Computed values

Calculations on TiW2S3Se3 (space group P3m1) with rev-vdW-DF2 yield a computed energy band gap of 0.00 eV.
With GGA-PBE, we obtain for Al2GaInSb4 (space group Pm) (remark: doubtful: the gap is so narrow that the bands may be crossed or inverted) a computed energy band gap of 0.07 eV.
Calculations on AgCu5I6 (space group Pm) (+0.75% uniaxial strain along [010]) with HSE06+D3(BJ) yield a computed energy band gap of 2.49 eV.
With rVV10, we obtain for GeS3SeSn (space group P3m1) (on the lattice of ZrSnS3Se) (remark: doubtful: the gap is so narrow that the bands may be crossed or inverted) a computed energy band gap of 0.14 eV.
Calculations on BaCaNbO6Y (space group F-43m) with HSE06@PBE yield a computed energy band gap of 4.85 eV.
Calculations on Sn5MgO6 (space group P4mm) with HSE06@PBE yield a computed energy band gap of 0.90 eV.
Experimentally, Al0.5In0.5N (alloy, wurtzite, P63mc) has an optical gap of 2.56 eV (film, sputtered on sapphire, degenerate n-type 10^20-10^21 cm-3, Burstein-Moss shifted). Calculations on AlInN2 (space group P3m1) (+0.5% uniaxial strain along [0001]) with GGA-PBE yield a computed energy band gap of 0.52 eV.
With DFT-LDA, we obtain for ZrTiGe2 (space group P4/mmm) a computed energy band gap of 0.00 eV.